Computed values

1. a bilayer of α-In2Se3 (fourfold side up) on α-In2Se3 (fourfold side down) in AbBcA BcAaB stacking, sites lettered from the bottom, anions in capitals: optB86b-vdW (remark: not checked against measurements) valence band edge referenced to the upper vacuum level -5.191 eV, CBM energy referenced to the top-surface vacuum level -4.685 eV
2. a 3-layer stack of WSe2 in AbA BaB AbA stacking, sites lettered from the bottom, anions in capitals: optB86b-vdW (remark: not checked against measurements) valence band edge referenced to the upper vacuum level -5.105 eV, CBM energy referenced to the top-surface vacuum level -3.940 eV
3. a bilayer of WSSe (S-W-Se from the bottom) on WSe2 in AbA BcB stacking, sites lettered from the bottom, anions in capitals, strained to a common lattice: HSE06 on r2SCAN+rVV10 geometries (remark: not checked against measurements) valence band maximum at the K point with respect to the top-surface vacuum level -4.807 eV, projected weight of the highest-energy valence band state on layer 1 from the bottom 100 %, projected weight of the highest-energy valence band state on layer 2 from the bottom 0.00 %, vacuum-aligned CBM at K (top-side vacuum reference) -3.454 eV, fraction of the CBM state localized on layer 1 from the bottom 0.00 %, fraction of the CBM state localized on layer 2 from the bottom 100 %
4. single layer of NbOI2-type NbOCl2, at -2% strain along the halogen-bridged axis with the other axis held, relaxed from a polar start: DFT (LDA) (remark: not checked against measurements) valence band edge referenced to the upper vacuum level -6.045 eV, CBM energy referenced to the top-surface vacuum level -5.450 eV
5. an antiparallel bilayer of PtSe2 on ZrS2 in AbC AcB stacking, sites lettered from the bottom, anions in capitals, strained to a common lattice: r2SCAN+rVV10 (remark: not checked against measurements) VBM relative to the vacuum level above (at 0.14 of the way from Γ to K) -5.951 eV, projected weight of the highest-energy valence band state on layer 1 from the bottom 2 %, projected weight of the highest-energy valence band state on layer 2 from the bottom 98 %, M-valley conduction band edge Ec relative to the vacuum level on the upper side -5.277 eV, fraction of the CBM state localized on layer 1 from the bottom 99 %, fraction of the CBM state localized on layer 2 from the bottom 1 %
6. antiparallel bilayer of CdI2-type PbCl2 on InSe in AbbA CbA stacking, stacking written from the bottom layer up, anion sites capitalized, lattice mismatch fully accommodated by strain: DFT (LDA) (remark: not checked against measurements) valence band edge referenced to the upper vacuum level -5.942 eV, CBM energy referenced to the top-surface vacuum level -4.611 eV
7. two-layer MoSe2/WSSe heterostack (bottom to top: MoSe2, then S-W-Se, on sites AbA CaC), stacking written from the bottom layer up, anion sites capitalized, lattice mismatch fully accommodated by strain: DFT (LDA) (remark: not checked against measurements) valence band edge referenced to the upper vacuum level -4.675 eV, CBM energy referenced to the top-surface vacuum level -3.621 eV
8. 5-layer stack of BN in Ab Bc Ca Ab Ba stacking, stacking written from the bottom layer up, anion sites capitalized: rev-vdW-DF2 (remark: not checked against measurements) valence band edge referenced to the upper vacuum level -5.617 eV, CBM energy referenced to the top-surface vacuum level -1.752 eV
9. PtSe2/Ga2S3 heterobilayer with polar α-In2Se3-type Ga2S3, cells: 1×1 on 1×1, strained to fit: polar layer, polar-layer dipole: away from PtSe2, contact side: sixfold (CN = 6): rev-vdW-DF2 (remark: not checked against measurements) valence band edge referenced to the upper vacuum level -5.769 eV, CBM energy referenced to the top-surface vacuum level -5.472 eV
10. a 3-layer stack of GaS in AbbA CaaC AbbA stacking, sites lettered from the bottom, anions in capitals: r2SCAN+rVV10 (remark: not checked against measurements) VBM relative to the vacuum level above (at 0.10 of the way from Γ to K) -6.047 eV, projected weight of the highest-energy valence band state on layer 1 from the bottom 24 %, projected weight of the highest-energy valence band state on layer 2 from the bottom 51 %, projected weight of the highest-energy valence band state on layer 3 from the bottom 24 %, M-valley conduction band edge Ec relative to the vacuum level on the upper side -3.857 eV, fraction of the CBM state localized on layer 1 from the bottom 21 %
11. GaSe-like GaTe monolayer supported by a monolayer of polar α-phase In2Se3, 1×1 on 1×1 cells, the polar layer strained to fit, the polar layer's dipole towards GaSe-type GaTe, which lies on its fourfold side: rev-vdW-DF2 (remark: not checked against measurements) valence band edge referenced to the upper vacuum level -5.241 eV, CBM energy referenced to the top-surface vacuum level -4.420 eV
12. 4-layer stack of InSe in AbbA CaaC AbbA BaaB stacking, stacking written from the bottom layer up, anion sites capitalized: r2SCAN+rVV10 (remark: not checked against measurements) VBM relative to the vacuum level above (at 0.11 of the way from Γ to K) -5.726 eV, projected weight of the highest-energy valence band state on layer 1 from the bottom 16 %, projected weight of the highest-energy valence band state on layer 2 from the bottom 37 %, projected weight of the highest-energy valence band state on layer 3 from the bottom 34 %, projected weight of the highest-energy valence band state on layer 4 from the bottom 14 %, EC(Γ) − E_vac,top -4.545 eV
13. InSe/Ga2Te3 heterobilayer with polar α-In2Se3-type Ga2Te3, 1×1 overlayer on a 1×1 polar substrate strained to fit, tetrahedral side up, substrate P↑ (toward InSe): rev-vdW-DF2 with spin-orbit coupling (remark: not checked against measurements; rough, as the gap is nearly or fully closed) VB maximum at 0.09 of the Γ-to-M segment (upper vacuum level set to zero) -4.656 eV, projected weight of the highest-energy valence band state on layer 1 from the bottom 90 %, projected weight of the highest-energy valence band state on layer 2 from the bottom 10 %, conduction band minimum (CBM) relative to the top-side vacuum level, at 0.96 of the way from Γ to M -4.700 eV, fraction of the CBM state localized on layer 1 from the bottom 95 %, fraction of the CBM state localized on layer 2 from the bottom 5 %
14. AbA/CaC/AcA/CaC polytype of 4-layer WS2, stacking written from the bottom layer up, anion sites capitalized: HSE06 on r2SCAN+rVV10 geometries (remark: not checked against measurements) absolute Γ-point VBM position (referenced to the vacuum above) -5.555 eV, projected weight of the highest-energy valence band state on layer 1 from the bottom 14 %, projected weight of the highest-energy valence band state on layer 2 from the bottom 42 %, projected weight of the highest-energy valence band state on layer 3 from the bottom 36 %, projected weight of the highest-energy valence band state on layer 4 from the bottom 9 %, EC − E_vac,top at 0.53 of the Γ→K path -3.814 eV
15. bilayer of α-In2Se3-type Ga2S3 (fourfold side down) in AbBcA BaAcB stacking, stacking written from the bottom layer up, anion sites capitalized: r2SCAN+rVV10 (remark: not checked against measurements) VB maximum at 0.31 of the Γ-to-M segment (upper vacuum level set to zero) -7.160 eV, projected weight of the highest-energy valence band state on layer 1 from the bottom 0.00 %, projected weight of the highest-energy valence band state on layer 2 from the bottom 100 %, M-valley conduction band edge Ec relative to the vacuum level on the upper side -6.520 eV, fraction of the CBM state localized on layer 1 from the bottom 98 %, fraction of the CBM state localized on layer 2 from the bottom 2 %
16. single layer of SnS-type SnSe, -2% zigzag strain, transverse lattice parameter fixed, optimized from a polar starting geometry: HSE06 on r2SCAN+rVV10 geometries (remark: not checked against measurements) valence band maximum relative to the vacuum above (at 0.78 of the way from Γ to X) -4.621 eV, EC − E_vac,top at 0.80 of the Γ→Y path -3.191 eV
17. a bilayer of α-In2Se3-type In2S3 (fourfold side down) in AbBcA CaAbC stacking, sites lettered from the bottom, anions in capitals: rev-vdW-DF2 with spin-orbit coupling (remark: not checked against measurements; rough, as the gap is nearly or fully closed; a layer's own planes slip at some shifts, so it may keep its form only by symmetry) VB maximum at 0.29 of the Γ-to-M segment (upper vacuum level set to zero) -7.186 eV, projected weight of the highest-energy valence band state on layer 1 from the bottom 0.00 %, projected weight of the highest-energy valence band state on layer 2 from the bottom 100 %, EC(Γ) − E_vac,top -7.184 eV, fraction of the CBM state localized on layer 1 from the bottom 91 %, fraction of the CBM state localized on layer 2 from the bottom 9 %
18. 4-layer MoSe2 with AbA CaC BcB CbC stacking, stacking written from the bottom layer up, anion sites capitalized: r2SCAN+rVV10 (remark: not checked against measurements) absolute Γ-point VBM position (referenced to the vacuum above) -5.208 eV, projected weight of the highest-energy valence band state on layer 1 from the bottom 19 %, projected weight of the highest-energy valence band state on layer 2 from the bottom 50 %, projected weight of the highest-energy valence band state on layer 3 from the bottom 27 %, projected weight of the highest-energy valence band state on layer 4 from the bottom 4 %, EC − E_vac,top at 0.56 of the Γ→K path -4.097 eV
19. a stack of MoS2, WS2 and WS2 (bottom to top) in AbA BaB AcA stacking, sites lettered from the bottom, anions in capitals, strained to a common lattice: DFT (LDA) (remark: not checked against measurements) valence band edge referenced to the upper vacuum level -5.438 eV, CBM energy referenced to the top-surface vacuum level -4.448 eV
20. antiparallel bilayer of GaSe in AbbA BaaB stacking, stacking written from the bottom layer up, anion sites capitalized: HSE06 on r2SCAN+rVV10 geometries (remark: not checked against measurements) VBM relative to the vacuum level above (at 0.14 of the way from Γ to K) -5.993 eV, projected weight of the highest-energy valence band state on layer 1 from the bottom 50 %, projected weight of the highest-energy valence band state on layer 2 from the bottom 50 %, EC(Γ) − E_vac,top -3.513 eV, fraction of the CBM state localized on layer 1 from the bottom 50 %, fraction of the CBM state localized on layer 2 from the bottom 50 %
21. a stack of MoSe2, WSe2 and MoSe2 (bottom to top) in AbA BaB AbA stacking, sites lettered from the bottom, anions in capitals, strained to a common lattice: rev-vdW-DF2 with spin-orbit coupling (remark: not checked against measurements) valence band maximum at the K point with respect to the top-surface vacuum level -5.145 eV, projected weight of the highest-energy valence band state on layer 1 from the bottom 2 %, projected weight of the highest-energy valence band state on layer 2 from the bottom 96 %, projected weight of the highest-energy valence band state on layer 3 from the bottom 2 %, EC − E_vac,top at 0.53 of the Γ→K path -4.218 eV, fraction of the CBM state localized on layer 1 from the bottom 30 %
22. single layer of SnS-type SnTe, -2% zigzag strain, transverse lattice parameter fixed, optimized from a polar starting geometry: r2SCAN+rVV10 (remark: not checked against measurements) valence band maximum relative to the vacuum above (at 0.80 of the way from Γ to X) -3.986 eV, EC − E_vac,top at 0.83 of the Γ→Y path -3.365 eV
23. bilayer of WSSe (Se-W-S from the bottom) on MoSSe (S-Mo-Se from the bottom) in AbA CaC stacking, stacking written from the bottom layer up, anion sites capitalized, lattice mismatch fully accommodated by strain: rev-vdW-DF2 with spin-orbit coupling (remark: not checked against measurements) valence band maximum at the K point with respect to the top-surface vacuum level -5.801 eV, projected weight of the highest-energy valence band state on layer 1 from the bottom 0.00 %, projected weight of the highest-energy valence band state on layer 2 from the bottom 100 %, EC − E_vac,top at 0.55 of the Γ→K path -4.630 eV, fraction of the CBM state localized on layer 1 from the bottom 58 %, fraction of the CBM state localized on layer 2 from the bottom 42 %
24. 3R-stacked bilayer MoS2 (AbA BcB), biaxial strain ε = +1%, site order: bottom to top, uppercase = anion: r2SCAN+rVV10 (remark: not checked against measurements) absolute Γ-point VBM position (referenced to the vacuum above) -5.671 eV, projected weight of the highest-energy valence band state on layer 1 from the bottom 46 %, projected weight of the highest-energy valence band state on layer 2 from the bottom 54 %, vacuum-aligned CBM at K (top-side vacuum reference) -4.608 eV, fraction of the CBM state localized on layer 1 from the bottom 100 %, fraction of the CBM state localized on layer 2 from the bottom 0.00 %